[PBEsol+D3] RbAlSe2O8 [P-3m1], at 12 GPa (remark: doubtful): directionally averaged hole effective mass (harmonic mean) = 2.250 m0
[optPBE-vdW] C6H4ClN3 [P-1], at 1.5 GPa (remark: doubtful): directionally averaged hole effective mass (harmonic mean) = 3.749 m0
[N12] Zn3P2O8 [P-1], -0.75% uniaxial strain along [010]: directionally averaged hole effective mass (harmonic mean) = 2.094 m0
[r2SCAN+D3(BJ)] CTe14 [R-3m]: directionally averaged hole effective mass (harmonic mean) = 0.863 m0, optical transition energy (median) = 2.458 eV